Q: What does rev-vdW-DF2//r²SCAN+rVV10 give for the reaction MoO2Cl2 → MoO2Cl2* (between the inhibitors) at a full inhibitor layer of butylsilane (bound by SiH3(nBu) → SiC4H11* + ½ H2; 5.6 per nm²) on clean TiN(100) (1.78 nm² supercell) (remark: not checked against measurements; the reference layer relaxed to a lower form)?
A: The ΔE, separated reactants → adsorbed products is -3.30 eV.